Calculated properties

With HSE, we obtain for amorphous indium gallium zinc oxide (In:Ga:Zn = 1:1:4 in atomic ratio) with interstitial hydrogen (averaged over 4 sites with the hydroxyl O coordinated by 1 Ga and 2 Zn, E_F at the CBM, referenced to ½H₂) (remark: a learned potential made the glass; not checked against measurements) a formation energy (charge +1) of -0.63 eV.

With r²SCAN, we obtain for near-interface O vacancy in SiO₂/GaN(11̄00) (SiO₂ (amorphous), 4.3 Å in from interface 2, site with silicon coordination 2, μ_e at the GaN valence band top, energy referred to O₂ molecules) (remark: one site in one model; not checked against measurements) a formation energy (charge +1) of 4.00 eV and a formation energy (charge 0) of 5.42 eV.

With r²SCAN, we obtain for a-Al₂O₃/a-InGaZn₄O₇ interface with a nearby oxygen vacancy (2.2 Å into the amorphous InGaZn₄O₇ from interface 1, site bonded to 4 Zn, E_F at the VBM of amorphous InGaZn₄O₇, vs. O₂ molecules) (remark: one site in one model; a lower structure may be missing; not checked against measurements) a formation energy (charge +2) of 2.10 eV.

Calculations on a-In-Zn-O (In:Zn = 1:2) containing an O_i defect (at a site where it rests at charge 0 as a peroxide ion, with O bonded to In at 2.18 Å, In at 2.23 Å, In at 2.32 Å, and O bonded to Zn at 2.02 Å, Zn at 2.05 Å, Zn at 2.27 Å, Fermi level at the conduction band minimum, against ½O2) with HSE06 (relaxed in HSE06) (remark: a learned potential made the glass; not checked against measurements, and a related check on crystals missed; one site in one model) yield a formation energy (charge -2) of -0.43 eV.